Crystal	Symmetry	System	Functional	Remark	Result
hydroxylated m-HfO₂(1̄11) slab with 2.3 singly coordinated and 2.3 bridge-bonded OH groups per nm² of surface	-	surface Hf atom (bonded to 6 O, and to O of the adsorbate; 1.6 Å below the adsorbate-free surface's top heavy atom; one of 2 alike) beside the adsorbed product of the step O-H* + Si(OEt)4 → O-Si(OEt)3* + EtOH, areal coverage of 0.76 per square nanometer	r2SCAN ΔSCF on r2SCAN+rVV10 geometries	its lab check passed, but had no case like this; its calibration, in a metal, may not carry over; the product may have lower forms; less sure for a transition metal in a compound	core-level Hf 4f7/2 binding energy (from the vacuum level of the adsorbate-free surface, calibrated to one measured line) 21.51 eV
amorphous InGaZnO₄	-	O atom (neighbours Zn at 1.86 Å (which has 3 O), In at 2.04 Å (5 O), In at 2.10 Å (5 O); 3.3 Å from the defect) at an O vacancy (charge +2; the missing O was bonded to 2 In and 1 Ga; nearest metals In at 2.3 Å, Ga at 2.9 Å, In at 3.0 Å, Ga at 3.7 Å and Ga at 3.8 Å)	LAK ΔSCF on r2SCAN geometries	not checked against measurements; a learned potential made the glass; without the cell's charged background, about 0.2 eV higher per unit of positive charge	core-level O 1s binding-energy shift (relative to its element's mean in the defect-free film) -0.15 eV
methylated amorphous SiO2 (a model of SiOCH), with 2.8 Si-CH3 and 1.4 OH per nm², carrying the product of O-H* + Ru(cymene)(chd) → O-Ru(cymene)(chd·H)*	-	reaction Ru(cymene)(chd·H)* + H2 → RuH(cymene)* + chd·H2, at a gas pressure of 10 Pa, in a 1.45 nm² simulation cell	transition-state theory on rev-vdW-DF2//r2SCAN+rVV10	not checked against measurements; a higher saddle may lie on the way; a lower path may exist; one patch of a glass that a learned potential made; the slab may have a lower form	Arrhenius activation energy of the reaction from the adsorbed state (250 °C) 0.68 eV; log10 of the rate constant of the reaction from the adsorbed state in s⁻¹ (250 °C) 5.0; log10 of the reverse rate constant in s⁻¹ (250 °C) 7.9; log10 of the reaction probability per collision (250 °C) -7.9
splitting of Ir(CO)₃* into Ir(CO)₂* + CO* on the mixed aluminum/iridium-terminated IrAl(110) surface	-	-	rev-vdW-DF2	-	Ir-C distance in the transition state (breaking bond) 2.55 Å; magnitude of the transition state's imaginary frequency (rigid slab) 70 cm-1; net Bader charge on the adsorbate in the transition state -1.11 e; zero-point correction to the forward barrier -0.01 eV
transition state of the gas-phase protolysis RuCp2 + N2H4 → Ru(NH2NH)Cp + CpH	-	reaction path with spin multiplicity 1	ωB97X-D3(BJ)	-	magnitude of the imaginary frequency 1542 cm-1; total Hirshfeld charge on the first reactant's atoms -0.15 e
otherwise clean GaN(112̄0) surface	-	reaction NH3(g) + C2H5* → NH2* + C2H6(g) (exchange with a surface group; the molecule's H atom bonds to the surface group's C atom, and the rest of the molecule stays on the surface) at a surface Ga atom, H* on an N next to the site, 1.14 nm² cell	r2SCAN+rVV10	-	H-C distance at the transition state (a bond that the reaction forms) 1.41 Å; N-H distance at the transition state (a bond that the reaction breaks) 1.41 Å; Ga-C distance at the transition state (a bond that the reaction breaks) 2.18 Å; lower bound on the transition state's imaginary frequency 1336 cm-1
gaseous AlH2(NEtMe)	-	name: (ethylmethylamido)dihydridoaluminium	ωB97X-D3(BJ)	-	Hirshfeld charge on the Al atom 0.48 e; Hirshfeld charge on each lone H on the central Al -0.16 e; Hirshfeld charge on the ethylmethylamido ligand -0.16 e
lutetium nickel germanide LuNiGe	Pnma	r2SCAN-optimized geometry with lattice parameters b < a < c	r2SCAN + SOC	-	product ρλ of resistivity and mean free path (constant mean free path, along a) 20.0 ×10⁻¹⁶ Ω m²; product ρλ of resistivity and mean free path (constant mean free path, along b) 10.5 ×10⁻¹⁶ Ω m²; product ρλ of resistivity and mean free path (constant mean free path, along c) 25.4 ×10⁻¹⁶ Ω m²; product ρλ of resistivity and mean free path (constant mean free path, from the conductivity's mean over directions) 16.3 ×10⁻¹⁶ Ω m²
a free-standing (210) film of 6 cation layers cut from brookite (Pbca) TiO2	-	indexed on a 9.2 × 5.4 × 5.1 Å cell, bare	one-shot HSE06 on r2SCAN+rVV10 orbitals and geometries	not checked against measurements; one-shot gaps come out too wide in this compound; the k-mesh can miss a band edge	electron affinity (from the bulk band edge, mean of both faces) 3.99 eV
H-terminated Ge(111) (one H per surface Ge atom)	-	etch step (*Ge)3GeF + H2O(g) → (*Ge)2GeF(OH) + *GeH (H2O breaking the Ge-Ge back bond), periodic slab with a lateral area of 1.25 nm²	HSE06-D3(BJ)//r2SCAN+rVV10	r2SCAN+rVV10 missed its lab check on barriers	activation barrier (from the adsorbed state) 2.10 eV; transition-state energy (relative to the separated reactants) 1.80 eV; reverse barrier 1.11 eV
otherwise H-terminated 4H-SiC(0001̄) with bilayer steps	-	reaction SiH2Cl2(g) → SiHCl2* + H* (dissociative adsorption) at two neighbouring atoms of a step's edge (bare Si and bare Si), 2.62 nm² slab cell	HSE06-D3(BJ)//r2SCAN+rVV10	not checked against measurements; a structure isn't fully relaxed; its electronic state is in doubt	reaction energy (from the separated reactants to the product) -3.51 eV
C₂H₄/Rh(111) adsorption system	-	-	optB88-vdW//rev-vdW-DF2	the same calculation in rev-vdW-DF2 missed its lab check	adsorption energy (negative if bound) -1.23 eV; formation energy (against CH4(g) and H2(g)) 1.09 eV